{"compound": "BaTi2Sb2", "space_group": "I4/mmm", "system": "double counting: fixed, bands: r2scan, kelvin: 600", "method": "r²SCAN+DMFT at 600 K with a fixed double counting", "magnetic-ion contribution to the states at the poorer edge of the DMFT gap (0 if there is no gap or a wide band sets it) [%]": 0.00}
{"compound": "Al4MnO8", "space_group": "P2_1/c", "method": "HSE06", "maximum on-site magnetic moment [μ_B]": 2.55, "net magnetization [T]": 0.00, "energy of the lowest non-ferromagnetic order relative to the ferromagnetic state [meV per magnetic atom]": -16}
{"compound": "N4Th3", "space_group": "I-43d", "method": "r2SCAN", "volumetric mass density [g/cm³]": 11.20, "energy relative to competing phases [meV/atom]": 107, "crystal binding energy relative to isolated atoms [eV/atom]": 7.02, "observed": "N4Th3 (rhombohedral, R-3m): density 10.5 g/cm³ (theoretical (full) density)"}
{"compound": "F5FeMn (201) surface", "space_group": "Pmma", "method": "r²SCAN+U", "surface energy per unit area [J m-2]": 0.43}
{"compound": "BaGa3La5", "space_group": "Pmc2_1", "method": "r2SCAN", "volumetric mass density [g/cm³]": 5.88, "energy relative to competing phases [meV/atom]": 33, "crystal binding energy relative to isolated atoms [eV/atom]": 3.82, "DOS at the Fermi level [per eV per atom]": 0.36}
{"compound": "C3FeNi3Tb4", "space_group": "Ama2", "method": "r2SCAN", "atomic volume [Å³/atom]": 16.3}
{"compound": "BeGe2P2", "space_group": "C2", "method": "r²SCAN+rVV10", "magnetic moment [Bohr magnetons per atom]": 0.00}
{"compound": "CuSi3", "space_group": "P-3m1", "method": "r2SCAN", "volumetric mass density [g/cm³]": 3.45, "energy relative to competing phases [meV/atom]": 104, "crystal binding energy relative to isolated atoms [eV/atom]": 4.40, "DOS at the Fermi level [per eV per atom]": 0.12}
{"compound": "CuV2O4", "space_group": "C2/c", "method": "r²SCAN+U", "volumetric mass density [g/cm³]": 5.14, "energy relative to competing phases [meV/atom]": 64}
{"compound": "CoInSn2", "space_group": "P2_1/m", "method": "r2SCAN", "remark": "the magnetic order is undecided", "maximum on-site magnetic moment [μ_B]": 1.14, "net magnetization [T]": 0.12, "absolute spin polarisation at the Fermi level [%]": 11, "energy of the lowest non-ferromagnetic order relative to the ferromagnetic state [meV per magnetic atom]": 2}
{"compound": "Cu3Re2O10", "space_group": "R-3m", "method": "r²SCAN+U", "remark": "the magnetic order is undecided", "maximum on-site magnetic moment [μ_B]": 0.66, "net magnetization [T]": 0.05, "energy of the lowest non-ferromagnetic order relative to the ferromagnetic state [meV per magnetic atom]": -17}
{"compound": "C10Ca2Mg7N20Tc", "space_group": "P-3m1", "method": "r2SCAN", "volumetric mass density [g/cm³]": 2.71, "energy relative to competing phases [meV/atom]": 84, "crystal binding energy relative to isolated atoms [eV/atom]": 5.51, "DOS at the Fermi level [per eV per atom]": 0.03}